| Formula | Space group | Case | Theory | Result |
|---|---|---|---|---|
| trigonal SnSiGe₂ | P3m1 | Bi incorporated on the Sn sublattice (BiSn) (next to 4 Ge), substituted fraction x = 1/8 | DFT (PBE) | lattice parameter along the a axis 4.195 Å; cell length c 13.74 Å; mean distance between the dopant and its 4 nearest neighbours 2.754 Å; relative change in volume per atom 1.040 % |
| (010) orthorhombic In₃PAsSb surface | Imm2 | film thickness 10.9 Å | WC | IP 4.58 eV |